Simulation summary

mTASK predicts that InTlFr2I3Br (space group #6) (remark: doubtful) has a hole mass (harmonic mean over directions) of 1.192 m_e. PET-OMAD-S+D3(BJ) (machine-learned potential) predicts that kesterite Cu2ZnGeS4 (space group I-4) (+1% biaxial strain in the (100) plane) has a lowest optical phonon at the zone centre (negative if imaginary) of 72.25 cm⁻¹.